Simulation summary

1. cubic Y2O3 (Ia-3), Si on Y's site next to Si on Y's site, charge +2, C1 symmetry, local vibrational mode: the highest of 8: r2SCAN meta-GGA fraction of the mode's kinetic energy on an O atom 1.66 Å from the defect's Si (larger fraction of 2 such atoms) 0.46, mode kinetic energy fraction on one of the two defect Si atoms 0.23, E_kin(atom)/E_kin(mode) for the other of the two Si atoms in the defect 0.11, fractional contribution to the mode's kinetic energy from the smaller contributor of 2 oxygen atoms 1.66 Å from the defect's silicon 0.10, mode kinetic energy fraction on O at 1.69 Å from the defect's Si 0.03, angular deviation from ⟨111⟩ of the motion of one atom of the defect's silicon pair 27 deg
2. CH2CHCHCO* → CH2CCHCO* + H* on Al/Ru-terminated RuAl(110): r²SCAN+rVV10//rev-vdW-DF2 (remark: not checked against measurements; the slab's lower magnetic state isn't used) ΔEr (each adsorbed species calculated separately) -0.14 eV
3. polar orthorhombic (Pca21) Hf0.5Zr0.5O2 with Mg on 3.12% of the cation sites and compensating vacancies on 1.56% of the O sites, (001)-oriented film at +1% biaxial strain, single Zr16Hf15MgO63 special quasirandom structure, lowest unconstrained polarization-switching path found for 32 formula units: HSE06 on r²SCAN+rVV10 geometries (remark: the saddle is unconfirmed) calculated band gap (at the transition state) 5.30 eV
4. initially bare β-Si3N4(10-10), after adsorbing 1.5 H per nm², reaction H(g) → H(surface), 1.32 nm² cell: HSE06//r²SCAN+rVV10 (remark: not checked against measurements) mean energy of reaction for building up this coverage from zero -3.92 eV
5. Al3Sc (Pm-3m, #221), vacancy-mediated migration of antimony, substitutional on the Al site, paired with V_Al: RPBE on r²SCAN geometries (remark: not checked against measurements; activation energies built on it missed their lab check) Em (3D) 1.06 eV, maximum saddle-point energy of the dopant-moving jumps, with the lowest dopant–vacancy pair as zero 0.87 eV
6. wet-etch step in which HBr in water breaks the In-O bond of the In2O3 cluster model In(OH)2(H2O)-OIn(OH)2(H2O), reactants plus 3 explicit H2O, preformed etchant complex conc. 1 M, incoming group attaches to the metal first: PBE0-D3(BJ)/SMD//B3LYP-D4 (remark: this method missed its lab check; includes the metal's uptake of water; the metal may hold too few waters; forms with a further bridge, which can be much lower, were left out) free energy of the pre-reaction complex with respect to the isolated reactants at 25 °C -88.4 kJ/mol
7. amorphous indium gallium zinc oxide with an atomic ratio of In:Ga:Zn = 1:4:1, Ga atom (bonded to 5 O; 3.22 Å from the defect) at interstitial H (charge -1; as H on metal; nearest metals Ga at 1.8 Å, In at 1.9 Å, Ga at 2.2 Å, Ga at 3.2 Å and Ga at 3.3 Å): HSE06 on r²SCAN geometries (remark: such values missed their lab check; a learned potential made the glass; usually not the lowest form at this charge; includes a lasting rearrangement of the glass) ⁷¹Ga C_Q -15.3 MHz
8. SiC (P63mc, #186), P_C at the C core of the basal-plane 90° Shockley partial dislocation, 4H polytype, Burgers vector 1/3⟨1-100⟩, line along ⟨11-20⟩, glide plane (0001), core structure: glide set, with the double-period reconstruction, one defect per 12.3 Å of line: r2SCAN meta-GGA distance between P and its closest neighboring atom at the core, charge +1 1.82 angstrom, Löwdin charge on P at the dislocation core in charge state +1 0.30 e, distance of the lowest-energy site from the dislocation core centre, charge state +1 0.7 angstrom, Voronoi excess volume, before segregation, of its most favourable core site at charge +1 -5.6 %
9. the reaction SiHCl3* → SiCl3* + H* on Si-terminated NbSi2(10-12) precovered with 3.9 CH3O per nm², 1.53 nm² cell: RPBE//rev-vdW-DF2 (remark: the saddle is mainly another motion than the bond's breaking; the clean surface's value is doubtful) transition-state destabilisation relative to the clean surface, both energies referenced to the gas (positive = less stable) 0.18 eV
10. otherwise H-covered Si(110), band of the bend of SiH bonded to three Si (4 modes per cell) at the reacting site after the step Ga(CH3)3(g) → Ga(CH3)2* + CH3* (at two bonded surface atoms (bare Si and bare Si)), 1.3 nm² cell: r²SCAN+rVV10 (remark: the product may have lower forms) harmonic freq. (intensity-weighted avg.) 624 cm-1, harmonic frequency with H replaced by D 471 cm-1
11. W diffusion along the Ir(111)/Ti-terminated TiN(111) coincidence interface, 16:13 coincidence cell, rotation angle 13.9°, TiN strained by 0.8% and 0.8%: r2SCAN meta-GGA (remark: this method missed its lab check; an idealized interface; metastable, as the host can rebuild around the defect) Em(W_Ir–V_Ir) along [-101] 3.16 eV, Em(W_Ir–V_Ir) along [1-21] 3.16 eV
12. O-deficient site (V_O) with added S close to the a-HfO2/a-InGa3Zn2O8 interface, 0.7 Å from interface 1 on the amorphous InGa3Zn2O8 side: HSE06 hybrid DFT (remark: one site in one model; shallow levels aren't counted; includes a wider rearrangement of the stack; a more oxidized form may be more stable) q(EF = E_VBM), a-InGa3Zn2O8 6 e
13. gas-phase oxidative addition Cu(hfac) + CH3CH2I → Cu(C2H5)(hfac)I, hfac: hexafluoroacetylacetonate: transition-state theory with Eckart tunneling on ωB97M-V//ωB97X-D3(BJ) (remark: this method missed its lab check on rates; overstated, as the saddle lies below the reactants; may be far slower at low pressure; backside and radical paths weren't searched) log10 k at 100 °C (high-pressure limit, k in cm³ molecule⁻¹ s⁻¹) -11.4, log10 k at 200 °C (high-pressure limit, k in cm³ molecule⁻¹ s⁻¹) -12.2, log10 k at 300 °C (high-pressure limit, k in cm³ molecule⁻¹ s⁻¹) -12.7, log10 k at 400 °C (high-pressure limit, k in cm³ molecule⁻¹ s⁻¹) -13.1
14. a single Pd adatom on monolayer 1T-PtS2: r²SCAN+rVV10 adatom–S bond length (shortest) at the most stable site 2.42 angstrom, adatom height at the lowest-energy site, relative to the outermost atom of the clean surface 1.38 angstrom, Bader charge in the ground-state adsorption site 0.26 e, adatom local spin magnetic moment, magnitude, by Hirshfeld analysis at the energetically most favorable site 0.00 μB
15. •Si≡Si3 defect near the HfSiO4/Si(001) interface, 0.5 Å into the Si from interface 2, the lower (001) face of Si against HfSiO4, total charge 0, reaction: Si-H → H in one of that atom's back bonds: r2SCAN meta-GGA (remark: one path at one site in one model; only H's modes are counted; the same calculation in HSE06 missed its lab check) zero-point vibrational energy (ZPVE) correction to the forward barrier height, with H -0.050 eV, ΔE_ZPE‡ (forward, D) -0.035 eV, zero-point energy correction to the reverse barrier for hydrogen -0.021 eV, zero-point energy correction to the reverse barrier for deuterium -0.015 eV, ΔE_ZPE (reaction, H) -0.028 eV, zero-point energy correction to the reaction energy, with deuterium -0.020 eV
16. decomposition of surface-bound N2O to surface-bound N2 and O on Ru(0001) already carrying 9.8 O adatoms per nm², simulation cell of 1.02 nm² in the surface plane: rev-vdW-DF2 (remark: not checked against measurements) ΔEr (each adsorbed species calculated separately) -2.23 eV
17. amorphous In-Ga-Zn oxide (In:Ga:Zn = 2:3:1), O atom (neighbours Zn at 1.96 Å (which has 4 O), In at 2.06 Å (5 O), In at 2.10 Å (5 O); 2.63 Å from the defect) at an O vacancy (charge 0; the missing O was bonded to 2 Ga and 1 Zn; nearest metals Ga at 1.5 Å, Zn at 1.8 Å, In at 2.5 Å, Ga at 3.0 Å and Zn at 3.2 Å): r²SCAN ΔSCF (remark: not checked against measurements; a learned potential made the glass) O 1s chemical shift in binding energy, referenced to the average of all O sites in the defect-free film -1.01 eV
18. polar orthorhombic (Pca21) ZrO2 with Nd on 6.25% of the cation sites and compensating vacancies on 1.56% of the O sites, (111) film at +2% biaxial strain, one quasi-random Zr30Nd2O63 cell, lowest unconstrained path found for polarization reversal in 32 formula units: r²SCAN+rVV10 (remark: the saddle is unconfirmed; 4f levels left out) transition-state volume per cation 35.14 Å3, calculated band gap (at the transition state) 3.80 eV
19. near-interface V_O at Si(001)/SiO2, interface model 3, 0.9 Å into the Si from interface 1, total charge 0, reaction: among the atoms of Si-Si + NH3, a step that breaks N-H and forms Si-H: HISS (remark: one path at one site in one model; not checked against measurements) energy difference between final and initial states, E_f − Ei -0.53 eV
20. Al2O3 (amorphous, 7.2 surface OH per nm²), C atom (in C10H31N5Ta; bonded to 3 H and N; one of 10 alike) of reacted Ta(NMe2)5 (turned into C10H31N5Ta (with H from the slab, on O)), coverage 0.45 × 10¹⁴ cm⁻²: PBEsol ΔSCF on r²SCAN+rVV10 geometries (remark: not checked against measurements; one small patch, and a learned potential made the glass; the surface is metastable, as it has a lower form; other products may be lower) core-level C 1s binding-energy shift relative to C bonded to 3 H and N in gaseous Ta(NMe2)5 -0.06 eV
21. hydroxylated wurtzite ZnO(10-10) with 3.0 terminal OH, 3.0 bridging OH and 3.0 H2O per nm², reaction O-H* + Hf(NMe2)4 → O-Hf(NMe2)3* + HNMe2 (first ligand exchange), 1.34 nm² slab cell: r²SCAN+rVV10 Bader charge of the reacting H atom at the transition state 0.58 e, Bader charge of the reacting Hf atom at the transition state 2.49 e, Bader charge of the reacting N atom at the transition state -1.24 e
22. (0001) surface of AlN, three quarters of its topmost aluminum atoms capped by OH and the remainder by H2O, following adsorption of 6.0 HF per square nanometer, removal of one surface atom as AlF3(g), lateral cell area of 1.00 nm²: RPBE//r²SCAN+rVV10 (remark: not checked against measurements; a rebuilt layer, which a real surface needn't reach; an upper bound; the polar slab has an unscreened field; the starting surface has a lower form) removal energy at the easiest site found, with any ligands taken from the surface 2.68 eV
23. InP, gallium dopant on a phosphorus site (GaP), charge -1, spin 1/2, about C1 symmetry, nucleus: In with 3 P at 2.55 to 2.58 Å and 1 Ga at 2.68 Å, 2.68 Å from the atom with the most spin: PBEsol on HSE06 geometries (remark: the isotropic part lacks core polarization) isotropic part of the ¹¹⁵In hyperfine interaction 802 MHz, anisotropic ¹¹⁵In hyperfine interaction constant b (A∥ = a + 2b) 81.9 MHz
24. reaction Ir(MeCp)(cod)* → Ir(cyclo[CCH2CH2CHCHCH2CH2CH])(MeCp)* + H* on Ir(211) precovered with 7.7 CO per nm², 1.82 nm² cell, cod: 1,5-cyclooctadiene: harmonic transition-state theory on rev-vdW-DF2 (remark: this method missed its lab check on clean surfaces' barriers; may be too fast, as any rise to the separated fragments isn't counted) log10 of the forward rate constant in s⁻¹ at 200 °C -0.3, log10 of the forward rate constant in s⁻¹ at 300 °C 1.7, log10 of the forward rate constant in s⁻¹ at 400 °C 3.0, log10 of the reactive sticking probability at 300 °C, assuming no blocking by the layer -5.5
25. amorphous Al2O3 film on a β-Ga2O3(-201) substrate, O vacancy (charge +2; 2.6 Å into the amorphous Al2O3 from the interface; nearest its centre are Al at 1.7 Å, O at 1.8 Å and O at 2.0 Å) in a stack: PBEsol on HSE06 geometries (remark: atoms' shifts narrowly missed their lab check; one small model of the interface; the glass has partly ordered; includes a wider rearrangement of the stack) initial-state O 1s BE shift due to the defect for the atom with the lower of 2 distinct values 2.7 Å from its center 0.73 eV, initial-state O 1s core-level shift (CLS) in binding energy due to the defect for a single atom at 2.7 Å from its centre (higher in value of 2 inequivalent sites there) 0.96 eV, defect-induced initial-state O 1s CLS of a single atom at 2.9 Å from the centre of the defect 0.64 eV, defect-induced initial-state O 1s CLS of a single atom at 3.1 Å from the centre of the defect 0.60 eV, defect-induced initial-state O 1s CLS of a single atom at 3.2 Å from the centre of the defect 0.45 eV, defect-induced initial-state Al 2p CLS of a single atom at 3.2 Å from the centre of the defect 0.52 eV
26. Cl_O defect in a-In-Ga-Zn-O with a cation ratio of In:Ga:Zn = 5:1:6: HSE06 hybrid DFT (remark: a learned potential made the glass; not checked against measurements; a lower hop is often missed; one hop doesn't show how mobile it is; the sites that gave a value needn't be typical) SD of the lowest hop barrier over sites, Cl hopping at charge +1 0.80 eV
27. GaAs, complex formed by a magnesium dopant on a gallium site and the arsenic vacancy (MgGa–VAs), charge 0, atom: Ga with 3 As at 2.53 to 2.54 Å and 1 Mg at 3.15 Å, 2.0 Å from the defect: HSE06 ΔSCF on r²SCAN geometries (remark: such values missed their lab check, which had only other elements; one k-point can split like atoms by about 0.3 eV) Ga 2p binding energy shift with respect to the pristine bulk -0.24 eV
28. alpha-quartz SiO2 (P3221), C on Si's site next to S on O's site, in its lowest form at each charge: HSE06 hybrid DFT (remark: the supercell may bias an open shell's anisotropy; not checked against measurements) lowest eigenvalue of the elastic dipole tensor in charge state +1, with the Fermi level at the VBM (positive for lattice expansion) -9.6 eV, intermediate principal value of the elastic dipole tensor (positive = expansive) for charge state +1, Fermi level at the VBM -6.4 eV, elastic dipole tensor, max. principal value (q = +1, EF at VBM, > 0 for expansion) 12.4 eV
29. second transition state in the aqueous cleavage of the Si-Si bond of SiF3-Si(SiH3)(GeH3)2 (a cluster model of SiGe) by HF2⁻, 3 further explicit waters, etchant at 1 mol/L, associative path; at this point: Si-F forms and H transfer: ωB97M-V/SMD//B3LYP-D4 WBI(Si–Si_leaving) 0.82, intrinsic atomic orbital (IAO) charge on the Si center 1.72 e, partial charge on the leaving silicon from intrinsic atomic orbital analysis -0.15 e, Si-F Wiberg bond order (forming bond) 0.14
30. sinoite (Si2N2O), complex formed by an aluminum dopant on a silicon site and an aluminum dopant on a silicon site (AlSi–AlSi), charge +1, spin 3/2, about C1 symmetry, nucleus: Al with 1 O at 1.67 Å and 3 N at 1.79 to 1.89 Å, part of the defect, 1.88 Å from the atom with the most spin: DD-PBE0 on HSE06 geometries (remark: the isotropic part lacks core polarization) isotropic hyperfine parameter a for ²⁷Al -16.4 MHz, ²⁷Al dipolar hyperfine coupling b (A∥ = a_iso + 2b) 0.36 MHz
31. elementary step AlBr3* → AlBr2* + Br* on D0₂₃-type ZrAl3(110) with Al termination: harmonic transition-state theory on RPBE//rev-vdW-DF2 log10 of the forward rate constant in s⁻¹ at 200 °C 12.4, log10 of the forward rate constant in s⁻¹ at 300 °C 12.4, log10 of the forward rate constant in s⁻¹ at 400 °C 12.4, base-10 logarithm of the per-site reverse rate constant in s⁻¹ at 300 °C and unit coverages 10.2, log10 of the reactive uptake coefficient per gas-surface collision at T = 300 °C 0.0
32. gallium grain-boundary diffusion along the CSL Σ5 (210)[001] symmetric tilt boundary in face-centred cubic rhodium: r2SCAN meta-GGA (remark: this method missed its lab check) activation enthalpy of diffusion in the [001] direction, including any defect formation enthalpy 1.79 eV, activation enthalpy of diffusion in the [1-20] direction, including any defect formation enthalpy 2.33 eV, activation energy in the easiest direction minus the bulk value -1.58 eV, Qgb,min − Q_bulk + E_seg -2.04 eV